Simulation summary

formula & symmetry & system & method & mean atomic volume [A^3/atom] \\
\hline
InGa2Sb3As6 & P3m1 & - & r²SCAN+D3(BJ) & 28.7 \\
Ta3Ir4Ag & P4/mmm & - & SOGGA & 15.5 \\
tetragonal BeAu$_2$SiTe$_4$ & I$\bar{4}$2m & - & DFT-r2SCAN & 27.7 \\
C8H24In2N2 & P21/c & - & vdW-DF3-opt1 & 9.2 \\
TiTaCo4Ir2 & Pmm2 & - & DFT-PBEsol & 12.4 \\
orthorhombic MgCd$_3$S$_3$Se & Pmmm & - & DFT-r2SCAN & 20.4 \\
CuPo & F-43m & - & optB88-vdW & 29.5 \\
monoclinic FeRu$_2$Co$_2$Pt$_4$ & Cm & - & PET-OMat-S (machine-learned potential) & 13.8 \\
rhombohedral CsSbCl$_6$ (cesium hexachloroantimonate(V)) & R$\bar{3}$m & - & DFT-HSE06 & 34.9 \\
hexagonal Kr (krypton) & P6$_3$/mmc & under uniaxial strain of +2% in the [1$\bar{1}$00] direction & DFT (LDA) & 38.1 \\
SnHgCu$_{2}$SeS$_{2}$Te & Cm & - & BEEF-vdW & 25.8 \\
tetragonal Ti$_2$Fe$_2$RhCuAl$_2$ & P$\bar{4}$m2 & - & PET-OMat-S (machine-learned potential) & 13.1 \\